Crystal & Symmetry & Case & Method & Remark & Result \\
\hline
Nb8Ir & I4/mmm & (100) surface, 14.5 Å film & DFT-HSE06 & - & density of electronic states g(E) within roughly 0.2 eV on either side of the Fermi level 0.759 states/eV per atom \\
tetragonal Pt$_7$ZnSi$_2$ & I4/mmm & - & DFT-PBEsol & - & density of electronic states g(E) within roughly 0.2 eV on either side of the Fermi level 0.410 states/eV per atom; Voigt–Reuss–Hill shear modulus 78.83 GPa; E$_{Hill}$ 212.6 GPa; C$_{11}$ 324.0 GPa; C$_{12}$ 205.7 GPa; C$_{13}$ 178.8 GPa \\
tetragonal Mg$_2$NbPd$_3$ (101) & P4/mmm & 8.5 Å film & DFT-PBEsol & - & density of electronic states g(E) within roughly 0.2 eV on either side of the Fermi level 0.614 states/eV per atom \\
HfCoSi & I4/mmm & (100) surface, 3.7 Å film & DFT-PBEsol & - & density of electronic states g(E) within roughly 0.2 eV on either side of the Fermi level 1.238 states/eV per atom \\
orthorhombic InSn$_5$ (010) & Cmmm & 21.6 Å film & LDA (VWN) & doubtful & density of electronic states g(E) within roughly 0.2 eV on either side of the Fermi level 0.599 states/eV per atom \\
hexagonal Ba$_2$Pt$_3$Zn$_6$ (10-10) & P-62m & 20.3 Å film & DFT-HSE06 & - & density of electronic states g(E) within roughly 0.2 eV on either side of the Fermi level 0.363 states/eV per atom \\
CoTeBr & Pmmn & - & DFT-HSE06 & doubtful & density of electronic states g(E) within roughly 0.2 eV on either side of the Fermi level 0.256 states/eV per atom; spin polarization near the Fermi level -8.28 % \\
Sr$_4$RhAg$_2$ & - & (110)-oriented film, about 13 Å thick (on the ordered crystal's own axes), with Ca for the outermost Sr & DFT (LDA) & - & density of electronic states g(E) within roughly 0.2 eV on either side of the Fermi level 0.660 states/eV per atom \\
hexagonal YbZnSn & P6$_3$mc & - & SOGGA & doubtful & density of electronic states g(E) within roughly 0.2 eV on either side of the Fermi level 0.141 states/eV per atom \\
orthorhombic BaCoSi$_2$ (100) & Pmmn & 5.8 Å film & vdW-DF3-opt1 & - & density of electronic states g(E) within roughly 0.2 eV on either side of the Fermi level 0.810 states/eV per atom \\
tetragonal Sc$_6$RuCo (100) & I4/mmm & 8.9 Å film & DFT-r2SCAN & - & density of electronic states g(E) within roughly 0.2 eV on either side of the Fermi level 0.753 states/eV per atom; spin polarization near the Fermi level 23.46 %; maximum atom-resolved spin moment 1.462 μB \\
tetragonal PdNiCu (110) & I4mm & 3.7 Å film & DFT-PBEsol & - & density of electronic states g(E) within roughly 0.2 eV on either side of the Fermi level 1.554 states/eV per atom; spin polarization near the Fermi level -69.75 %; maximum atom-resolved spin moment 0.746 μB \\